DFT results

* ScCu2InO4 (C2/m), -1.5% biaxial strain parallel to (001): MACE-MPA-0 (machine-learned potential) V/N 13.6 Å³/atom
* AlNbO4 (P-4m2): DFT-PBEsol formation energy -2.77 eV per atom
* Pb2Se2VO8Cl (P2_1), [010]–[100] shear strain: +1.5%: DFT-r2SCAN (remark: doubtful) directionally averaged hole effective mass (harmonic mean) 3.648 m_0
* Mn2Zn2Ta2O9 (P-3c1): PBE+U lattice parameter a 5.299 Å, lattice constant c 14.59 Å
* Au (I4/mmm): PET-OMat-S (machine-learned potential) (remark: doubtful: it relaxed to a cell whose proportions differ from the given one's by over 8%) Voigt–Reuss–Hill shear modulus 13.19 GPa, Hill Young's modulus E_H 38.35 GPa, elastic stiffness constant C11 137.7 GPa, elastic stiffness constant C12 137.0 GPa, elastic stiffness constant C13 139.2 GPa, elastic stiffness constant C33 147.2 GPa; vs experiment: Au (Fm-3m): shear modulus = 27.5 GPa; Au (fcc, Fm-3m): Young's modulus = 82.7 GPa
* MoSi3C4 (Cm), uniaxially strained by -1% along [001]: DFT-PBE (remark: doubtful: the average over energy may be far from the value at the Fermi level itself, and can even change the other way) mean density of states in a window of roughly ±0.4 eV centred on E_F 0.231 states/eV per atom
* PbSnTe2 (R-3m): DFT-PBEsol V/N 32.1 Å³/atom
* Mg2CdZnS4 (Pm): DFT-PBEsol directionally averaged hole effective mass (harmonic mean) 0.445 m_0